compound; case; functional; remark; BE(W 4f7/2) relative to the Fermi edge with single-line experimental calibration [eV]; W 4f7/2 BE shift from the substrate signal [eV]
clean W(110); "surface W atom (bonded to 10 W, and to O of the adsorbate; 0.1 Å above the adsorbate-free surface's top heavy atom) beside intact adsorbed RuCpEt(CO)2, coverage = 0.88/nm2"; RPBE ΔSCF on r2SCAN+rVV10 geometries; its lab check passed, but had no case like this; 31.41; 0.02